When Cs3RbCl4 (space group P4/mmm) is calculated with PET-OMat-S (machine-learned potential), the energy relative to the Cmmm order with 33% unlike pairs is 0.401 meV/atom.